DFT results

With HSE06 hybrid DFT, we obtain for interstitial Ta in 3C-SiC (F-43m) (charge +3) (remark: from a small supercell, whose images affect the defect strongly) a d$_{NN}$(Ta–C) of 1.87 Å, a nearest-neighbor Ta–Si distance (2 Si atoms) of 2.23 Å, an interatomic distance r between Ta and its 2nd–5th closest C atoms of 2.28 Å and a Ta–Si distance (3rd to 4th nearest Si atoms) of 2.46 Å.